Calculated properties

| Formula | Symmetry | System | Method | Remark | Result |
|---|---|---|---|---|---|
| Ag<sub>2</sub>Zn<sub>4</sub>AlGaO<sub>8</sub> | Amm2 | - | AK13 | - | CBM effective mass 0.31 m_e |
| VWO<sub>5</sub> | C2/c | - | r²SCAN | - | crystal density 5.273 g/cm3; mean distance to the closest neighbouring atom 1.774 angstrom; lattice parameter along the a axis 7.624 angstrom; lattice constant b 7.946 angstrom; lattice constant c 7.407 angstrom; β (conventional cell) 117.9 ° |
| Bi<sub>3</sub>InTe<sub>6</sub> | Cm | antimony replacing tellurium (Sb<sub>Te</sub>) (site 6 of 6), 1 out of 18 | rVV10 | - | lattice parameter along the a axis 7.773 angstrom; lattice constant b 4.518 angstrom; lattice constant c 20.24 angstrom; average bond length at the dopant site (3 nearest neighbors) 2.913 angstrom; ΔV<sub>atom</sub>/V<sub>atom</sub> -0.034 % |
| SrAgAl<sub>2</sub>Si | Imm2 | (100)-oriented surface, 8.4 Å thick | v2-sregTM | - | work function 3.73 eV |
| RbTlTaSBr5 | Imm2 | - | PET-MAD-S 1.6 (machine-learned potential) | - | mixing energy relative to Tl<sub>2</sub>TaSBr<sub>5</sub> and Rb<sub>2</sub>TaSBr<sub>5</sub> in the I4mm structure -3.126 meV atom⁻¹ |
| CoPtCu2 | I4/mmm | - | PET-OMat-S (machine-learned potential) | - | lowest zone-center optical phonon frequency (negative if imaginary) 138.9 cm⁻¹ |
| Ga<sub>2</sub>BAs<sub>2</sub>Sb | Imm2 | (100)-oriented surface, 3.9 Å thick | GGA-PBEsol | - | surface energy γ 0.61 J m⁻² |
| SnGe3Se3Te | Cm | (010) surface, 10.1 Å film | TASK | - | EA 3.62 eV |
| Na<sub>3</sub>WO<sub>3</sub>F<sub>3</sub> | R3 | - | GGA-PBEsol | - | lattice parameter along the a axis 5.631 angstrom; lattice constant c 14.69 angstrom; crystal density 4.418 g/cm3; mean distance to the closest neighbouring atom 2.036 angstrom; avg. distance from Na to its 6 NNs 2.366 angstrom |
| MgCdZn<sub>2</sub>O<sub>4</sub> | I-4m2 | - | r2SCAN+D3(BJ) | doubtful: it includes the strain energy of another functional's geometry | heat of formation -1.79 eV atom⁻¹ |
| MoIr2Co | Ama2 | - | r²SCAN | - | density of electronic states g(E) within roughly 0.4 eV on either side of the Fermi level 0.783 states/eV per atom |
| Ba15YAu4Ga4 | I4mm | - | HSE | - | density of electronic states g(E) within roughly 0.4 eV on either side of the Fermi level 0.801 states/eV per atom |